{"compound": "gaseous ZnCl(iPr-amd)", "system": "name: chloro(N,N'-diisopropylacetamidinato)zinc", "method": "ωB97M-V//ωB97X-D3(BJ)", "energy change of the cation on relaxation from the neutral geometry [eV]": -0.19}
{"compound": "XeF2 adsorbed on hydroxylated monoclinic HfO2(-111), with 2.3 terminal OH, 2.3 bridging OH and 2.3 H2O per nm²", "system": "coverage 0.76 per nm², reacted: split into Xe (unbound) and 2 × F (on Hf), 2 Xe-F bonds opened", "method": "HSE06-D3//r2SCAN+rVV10", "remark": "not checked against measurements; other products may be lower", "reactive adsorption energy relative to the gas-phase molecule (negative = exothermic) [eV]": -2.74}